crystal  symmetry  functional  remark  ΔE_mix vs. C2/m SrGe₂Br₆ and C2/m SrGe₂Cl₆ [meV per atom]
SrGe2Br3Cl3  Cm  PET-MAD-S 1.6 (machine-learned potential)  doubtful: it includes the strain energy of another functional's geometry  3.318
SrGe2BrCl5  Cm  rVV10  doubtful: the cell and its end members may not have kept one structure  -15.68
SrGe2Br5Cl  Cm  r2SCAN+rVV10  doubtful: the cell and its end members may not have kept one structure  7.120